DFT results

At the vdW-DF-cx level, an isolated sheet of silicon monoselenide [Cmc2_1, orthorhombic] (2-layer-thick film) shows an electron band mass of 0.44 mₑ.
At the mBEEF level, chalcopyrite CdSiSb2 shows an electron band mass of 0.04 mₑ.
According to rev-vdW-DF2, Sn2PtS6 [C2/m, monoclinic] has an electron band mass of 0.44 mₑ.
According to DFT (PBEsol), Rb2CdSnTe4 [I-42m, tetragonal] has an electron band mass of 0.30 mₑ.
At the DFT (PBEsol) level, Ba2SiS4 [P21/m] shows an electron band mass of 0.91 mₑ.
At the r2SCAN+SOC level, K3F2Br [Immm, orthorhombic] shows an electron band mass of 0.48 mₑ.
At the DFT-LDA level, NbS2H [R3m, rhombohedral] shows an electron band mass of 0.67 mₑ.
At the HSE12+SOC level, BaSbSe2F [P2_1/c, monoclinic] (remark: doubtful: differences from other cells or methods may come from unequal k-meshes, smearings or other settings) shows an electron band mass of 0.38 mₑ.